We ran scalar-relativistic ωB97M-V on an isolated neutral Lu–Hg atom pair (lowest electronic state found, relative to the separate atoms) (remark: not checked against measurements) and found that its interatomic potential at 0.45 Å is 7532.9 eV, its interatomic potential at 0.5 Å is 5302.9 eV, its interatomic potential at 0.6 Å is 2688.8 eV, its interatomic potential at 0.7 Å is 1475.0 eV, its interatomic potential at 0.8 Å is 846.6 eV and its interatomic potential at 0.9 Å is 502.5 eV.